Crystal; System; Functional; PE at 25.7 fs, referenced to the perfect lattice [eV]; PE at 39.37 fs, referenced to the perfect lattice [eV]; PE at 58.36 fs, referenced to the perfect lattice [eV]; PE at 87.66 fs, referenced to the perfect lattice [eV]; PE at 129.71 fs, referenced to the perfect lattice [eV]; PE at 195.67 fs, referenced to the perfect lattice [eV]
Si3N4 (silicon nitride); primary knock-on nitrogen atom, β-Si3N4, PKA on a threefold axis and bonded to 3 Si, 182-atom supercell, 0 K, recoil direction ~3° from [11-20], 22° from the direction to a bonded neighbor, impact parameter 0.2 Å with the N atom 4.8 Å ahead, single trajectory, PKA energy 32.6 eV; r2SCAN molecular dynamics; 16.99; 25.14; 25.57; 19.46; 18.88; 18.17